[DFT-PBEsol] GdPt2Si2 (space group P4/nmm), Co-on-Pt substitution (5-fold site), 12.5% Co doping: density of electronic states g(E) within roughly 0.4 eV on either side of the Fermi level = 0.548 states/eV per atom, spin polarization near the Fermi level = -12.69 %, total spin moment per cell = 28.17 Bohr magnetons, maximum site-projected spin moment = 6.995 Bohr magnetons